Simulation summary

According to Boltzmann equation in r2SCAN+U, MgMo2O4 in Fd-3m has a mode-averaged phonon linewidth normalized by frequency at 300 K in r2SCAN with a Hubbard U correction of 0.5 %. At the Boltzmann equation in r2SCAN+U level, V2SiO5 in Fddd shows a mode-averaged phonon linewidth normalized by frequency at 300 K in r2SCAN with a Hubbard U correction of 1.4 %. According to Boltzmann equation in r2SCAN+U, Sr2V3O8 in C2/m has a mode-averaged phonon linewidth normalized by frequency at 300 K in r2SCAN with a Hubbard U correction of 8.6 %. At the Boltzmann equation in r2SCAN+U level, Fe8O9 in P-1 shows a mode-averaged phonon linewidth normalized by frequency at 300 K in r2SCAN with a Hubbard U correction of 3.7 %. According to Boltzmann equation in r2SCAN+U, MgNi2F6 in P4_2/mnm (temperature: 300) has a mode-averaged phonon linewidth normalized by frequency at 300 K in r2SCAN with a Hubbard U correction of 1.3 % and an off-diagonal share of the phonon thermal conductivity at 300 K in an r2SCAN+U BTE calculation of 3.61 %. At the Boltzmann equation in r2SCAN+U level, zinc-blende CoO in F-43m shows a mode-averaged phonon linewidth normalized by frequency at 300 K in r2SCAN with a Hubbard U correction of 0.4 %.